r²SCAN+D4 predicts that a selenium-on-chlorine substitution (SeCl) in K<sub>4</sub>HClBr<sub>2</sub> (P2/m, monoclinic) (1-in-4 replacement) has a substitution energy E<sub>sub</sub> of 3.46 eV.
DFT-PBEsol predicts that a calcium-on-strontium substitution (CaSr) in SrNi<sub>2</sub>Si<sub>2</sub>N (I4/mmm, tetragonal) (1-in-5 replacement) has a substitution energy E<sub>sub</sub> of -0.05 eV.
DFT-PBEsol predicts that a gadolinium-on-vanadium substitution (Gd<sub>V</sub>) in layered perovskite Sr<sub>2</sub>VO<sub>4</sub> (1-in-5 replacement) has a substitution energy E<sub>sub</sub> of 0.07 eV.
r²SCAN+D4 gives a silver-on-zinc substitution (AgZn) in BaCaZn (P4/nmm, tetragonal) (1-in-8 replacement) a substitution energy E<sub>sub</sub> of -0.03 eV.
DFT-r2SCAN gives a niobium-on-titanium substitution (NbTi) in Ti<sub>2</sub>MoGe<sub>6</sub> (C222, orthorhombic) (1-in-8 replacement) a substitution energy E<sub>sub</sub> of 0.27 eV.
DFT-HSE06 gives an antimony-on-tungsten substitution (SbW) in monoclinic tungsten diphosphide (1-in-12 replacement) (remark: doubtful: it includes the strain energy of another functional's geometry) a substitution energy E<sub>sub</sub> of 5.07 eV.
PET-OMat-S (machine-learned potential) predicts that a selenium-on-tellurium substitution (SeTe) in MgTe<sub>2</sub> (magnesium ditelluride) (Pnnm, orthorhombic) (1-in-32 replacement) has a substitution energy E<sub>sub</sub> of -0.28 eV.
DFT-HSE06 gives O substituting for N (site 1 of 3) in VW5N6 (P-6m2) (1 in 24) (remark: doubtful: it includes the strain energy of another functional's geometry) a substitution energy E<sub>sub</sub> of -0.41 eV.